{"compound": "NiMo2Si2", "space_group": "P4/mbm, No. 127", "method": "HSE06", "lowest zone-center optical phonon frequency (negative if imaginary) [cm-1]": 142.7}
{"compound": "Ba4SiGeO4Se4", "space_group": "Pm, No. 6", "method": "PBEsol", "elastic-constant Debye temperature TD [K]": 236.3}
{"compound": "FeBa2H6", "space_group": "Fm-3m, No. 225", "method": "HSE06", "lowest zone-center optical phonon frequency (negative if imaginary) [cm-1]": 105.4}
{"compound": "ScYO4", "space_group": "Cm, No. 8", "system": "under 3 GPa", "method": "HSE06", "cell volume per atom [Å³ per atom]": 11.5}